{"compound": "Ag2TiWO6", "space_group": "R3, no. 146", "system": "on the lattice of Ag2HfWO6", "method": "DFT-HSE06", "calculated bandgap [eV]": 3.7}